First-principles data

PBEsol predicts that orthorhombic NiSbTe in Pmn2_1 has an electronic DOS in a window of about ±0.2 eV centered on the Fermi energy of 0.561 states/eV per atom, a polycrystalline shear modulus in the Voigt-Reuss-Hill approximation of 40.60 GPa, a VRH-averaged elastic modulus E of 106.5 GPa, a polarization-averaged intraband plasma energy of 4.617 eV, a direction-averaged ρλ of 13.44 10⁻¹⁶ Ω m² and an isotropic Poisson ratio (VRH) of 0.312. r²SCAN gives CaPbCdO2ICl in Cm a mean Cl–neighbor distance (3 nearest neighbors) of 2.774 Å and a mean I–neighbor distance (3 nearest neighbors) of 3.315 Å.